Calculated properties

When IrF6* + Zn* -> IrF5* + ZnF* on Ir (111) is calculated with optB88-vdW//rev-vdW-DF2 (remark: the same calculation in rev-vdW-DF2 missed its lab check; the top lies below the separated reactants or products), the activation energy relative to the separately adsorbed reactants is -0.03 eV.
We ran rev-vdW-DF2 on the reaction CH2C(O)CC(CH)O* + O* → CH2C(O)CC(C)O* + OH* on Mo(110) (remark: this method missed its lab check) and found that its activation energy relative to the separately adsorbed reactants is 1.33 eV.
We ran rev-vdW-DF2 on the conversion of surface-bound WOCl4 and SiH3 into surface-bound WOCl3 and SiH3Cl on W(110) (remark: this method missed its lab check) and found that its activation energy relative to the separately adsorbed reactants is 0.69 eV.
We ran r2SCAN+rVV10//rev-vdW-DF2 on the surface reaction Co(TMEDA)Cl2(ads) + AlH(CH3)2(ads) → Co(TMEDA)Cl(ads) + AlH(CH3)2Cl(ads) on CoAl(110) with Al/Co termination (tmeda: tetramethylethylenediamine) (remark: the same calculation in rev-vdW-DF2 missed its lab check; the energy of spin polarization is rev-vdW-DF2's; may be too high, as its change with spin is borrowed; only an estimate, as no saddle converged; the slab's lower magnetic state isn't used; further bonds break past the saddle) and found that its activation energy relative to the separately adsorbed reactants is 0.13 eV.
We ran rev-vdW-DF2 on RuCl4* + Si* -> RuCl3* + SiCl* on Ru (0001) (remark: this method missed its lab check; close to its periodic image, so may depend on the cell's size) and found that its activation energy relative to the separately adsorbed reactants is 0.92 eV.
We ran r2SCAN+rVV10//rev-vdW-DF2 on the reaction ScCp2* + AlH(CH3)2Cl* → Sc(CH3)Cp2* + AlH(CH3)Cl* on Al/Sc-terminated Al3Sc(111) (remark: the same calculation in rev-vdW-DF2 missed its lab check; only an estimate, as no saddle converged) and found that its activation energy relative to the separately adsorbed reactants is 1.12 eV.
When the reaction TiF4* + SiI3* → TiF3* + SiFI3* on Si-terminated C49-TiSi2(021) (axes a < c < b) is calculated with rev-vdW-DF2 (remark: this method missed its lab check; the surface itself rearranges; an adsorbate has partly split; further bonds break past the saddle), the activation energy relative to the separately adsorbed reactants is 0.40 eV.
When the reaction Rh(MeCp)(chd)* + O* → Rh(cyclo[CH2CHCHCHCHCH])(MeCp)* + OH* on Rh(211) (chd: 1,3-cyclohexadiene) is calculated with rev-vdW-DF2 (remark: this method missed its lab check), the activation energy relative to the separately adsorbed reactants is 1.19 eV.
When RuO(OH)(a) + H(a) → RuO(a) + H2O(a) on RuAl(100) (Al-terminated) is calculated with optB88-vdW//rev-vdW-DF2 (remark: the same calculation in rev-vdW-DF2 missed its lab check; a lower path, on which other bonds change too, may exist; only an estimate, as no saddle converged), the activation energy relative to the separately adsorbed reactants is 1.24 eV.
We ran RPBE//rev-vdW-DF2 on the reaction SiCl* + H* → HCl* + Si* on Co/Si-terminated CoSi(100) precovered with 16.2 Si per nm² (surface cell area 1.17 nm²) (remark: the surface itself rearranges; the layer rearranges into a lower form than its reference; an adsorbed state may be short-lived; the barrier may be far too high, as the path may not begin at the reactant's lowest pose; the layer is metastable) and found that its activation energy relative to the separately adsorbed reactants is 2.41 eV.
We ran optB88-vdW//rev-vdW-DF2 on CH2* + O* -> CH* + OH* on Cu (111) (remark: the same calculation in rev-vdW-DF2 missed its lab check) and found that its activation energy relative to the separately adsorbed reactants is 1.04 eV.
We ran optB88-vdW//rev-vdW-DF2 on the elementary step NH3* + F* ⟶ NH2* + HF* on Al-terminated γ-phase TiAl(110) (remark: the same calculation in rev-vdW-DF2 missed its lab check; a lower minimum lies just before the saddle) and found that its activation energy relative to the separately adsorbed reactants is 1.57 eV.
We ran RPBE//rev-vdW-DF2 on the reaction Rh(acac)3* + H* → Rh(acac)2* + Hacac* on Al/Rh-terminated RhAl(110) (Hacac: acetylacetone (enol), acac: acetylacetonate) (remark: a lower path, on which other bonds change too, may exist; only an estimate, as no saddle converged) and found that its activation energy relative to the separately adsorbed reactants is 0.91 eV.
We ran optB88-vdW//rev-vdW-DF2 on the elementary step N2H4* + O* → NH2NH* + OH* on β-Mo2N(001) with mixed Mo/N termination (remark: the same calculation in rev-vdW-DF2 missed its lab check; a lower minimum lies just before the saddle; the top lies below the separated reactants or products) and found that its activation energy relative to the separately adsorbed reactants is -0.12 eV.
We ran rev-vdW-DF2 on the elementary step Ti(NH)I4* + H* → Ti(NH)I3* + HI* on N/Ti-terminated TiN(100) (remark: this method missed its lab check; the barrier may be too low, as DFT didn't follow the whole path) and found that its activation energy relative to the separately adsorbed reactants is 1.18 eV.
When the step SiCH3* + H* → CH4* + Si* on the (111) facet of Ni is calculated with r2SCAN+rVV10//rev-vdW-DF2 (remark: the same calculation in rev-vdW-DF2 missed its lab check), the activation energy relative to the separately adsorbed reactants is 2.33 eV.